{"formula": "BaYCuTe3(010) surface", "sg": "Cmcm, #63", "xc": "r2SCAN+rVV10", "surface energy σ [J m⁻²]": 0.61}